Calculations on the Mn-Sn compound Mn₃Sn [P6₃/mmc] (ferromagnetic configuration) with revTPSS yield a net moment of 1.31 μB/atom. Calculations on the lead zirconium tin oxide Pb₂ZrSnO₆ [P4mm] (-2.4% [001] uniaxial strain) with PBE yield a mean electron mass of 0.33 m_e. With PBE, we obtain for ordered Si₀.₅Ge₀.₅ [R3̄m] (+1% [112̄0] uniaxial strain) a volume of 22.2 Å³/atom. Calculations on the niobium vanadium oxide NbVO₅ [Cm] (+3% biaxial (001) strain at constant perpendicular cell length) with PBEsol yield a mean distance to the nearest neighbour of 1.782 Å. With PBE, we obtain for the Mn-Fe-Pd-Ni compound Mn₂Fe₃PdNi₄ [P4mm] (+0.5% [110] uniaxial strain) a mean transverse strain of -0.172 %. Calculations on Mg₂Sn₂STe₃ [Pmmm] (+4.5% biaxial (001) strain at constant perpendicular cell length) with PBE yield a density of states within about 0.2 eV of the Fermi level of 0.089 states/eV per atom. Calculations on ordered InAs₀.₂₅P₀.₇₅ [Pm] with PBEsol (remark: doubtful: the gap is so narrow that the bands may be crossed or inverted) yield a calculated band gap of 0.11 eV. With PBEsol, we obtain for SiC₃ [Imm2] a longest distance from Si to its first shell of neighbours of 1.922 Å. With WC, we obtain for LiMg [P4/mmm] a density of states within about 0.2 eV of the Fermi level of 0.412 states/eV per atom and a mean Fermi velocity of 9.117 10⁵ m/s. With Stillinger-Weber (force field), we obtain for Cd₃Zn₃S₅Se [P3m1] (remark: without LO-TO splitting) a top optical phonon of 445 cm-1. Calculations on the rubidium niobium oxide Rb₃NbO₈ [I4̄2m] with PBE (remark: doubtful) yield a hole mass (harmonic mean over directions) of 4.559 m_e. With r2SCAN, we obtain for Nb₂V₂CN₃ [Imm2] (+1.5% [001] uniaxial strain) a lattice constant a of 2.872 Å, a lattice constant b of 11.02 Å, a lattice constant c of 5.042 Å, a density of 7.114 g/cm³, a mean distance to the nearest neighbour of 2.123 Å and a shortest distance from Nb to its first shell of neighbours of 2.134 Å. With PBEsol, we obtain for AuSbH₄ [Cmmm] (at p = 4.5 GPa) a calculated band gap of 0.00 eV. Calculations on In2BAs3 [P3m1] with PBE+D3(BJ) yield a density of states within about 0.2 eV of the Fermi level of 0.070 states/eV per atom. Calculations on the nickel germanide Ni₂Ge [P6₃/mmc] with PBEsol yield a density of states within about 0.2 eV of the Fermi level of 0.604 states/eV per atom. Calculations on the titanium niobium silicide TiNbSi₄ [Pmma] (biaxially strained by -3% in the (001) plane) with PBEsol yield a volume of 13.8 Å³/atom. Calculations on the platinum sulfide PtS₂ [P3̄m1] with LDA yield a shear modulus (Hill average) of 63.46 GPa, a Young's modulus (Hill average) of 153.4 GPa, an elastic constant C11 of 265.9 GPa, an elastic constant C12 of 80.29 GPa, an elastic constant C13 of 47.58 GPa and an elastic constant C33 of 73.51 GPa. With r2SCAN, we obtain for the praseodymium copper oxide Pr₂CuO₄ [I4/mmm] a density of states within about 0.2 eV of the Fermi level of 0.434 states/eV per atom, a spin polarisation near the Fermi level of 83.48 % and a largest spin moment on one atom of 1.693 μB. In experiments on it, the ordered moment is 0.4 μB (for Cu, neutron scattering). Calculations on Mg₂SnSiO₆ [Cc] with r2SCAN (remark: doubtful: it includes the strain energy of another functional's geometry) yield an energy of formation of -2.61 eV/atom. With LDA, we obtain for BiSbSe2Te [R3m] a shear modulus (Hill average) of 28.45 GPa, a Young's modulus (Hill average) of 71.02 GPa, an elastic constant C11 of 93.17 GPa, an elastic constant C12 of 27.68 GPa and an elastic constant C13 of 31.96 GPa. With PBEsol, we obtain for wurtzite GaP [P6₃mc] an energy of formation of -0.40 eV/atom. In experiments on GaP (sphalerite, F-43m), the formation enthalpy is -24.4 kcal/mol (298 K, dissociation pressure). Calculations on the scandium rhenium germanide ScRe₆Ge₆ [P6/mmm] with RPBE yield a calculated band gap of 0.00 eV. Calculations on the lanthanum iron silicide LaFeSi [P4/nmm] (-1% [110] uniaxial strain) with PBEsol yield a mean transverse strain of 0.273 %. Calculations on the titanium tungsten silicide TiWSi₄ [F222] (biaxially strained by +1.6% in the (001) plane) with PBEsol yield a density of states within about 0.2 eV of the Fermi level of 0.334 states/eV per atom, an energy relative to the unstrained cell of 6.468 meV/atom and a mean in-plane stress, positive in tension of 4.862 GPa.